Calculated properties

DFT-r2SCAN run on CaK2Sb4O12 (space group R-3) finished: average surface energy of the equilibrium crystal shape = 0.51 J/m^2, Wulff area ratio A_{hkl}/A_total for the dominant form = 58 %, flatness of the Wulff construction = 3.4, elongation of the equilibrium crystal shape = 1, E_f of a 5 nm nanoparticle = -1.835 eV/atom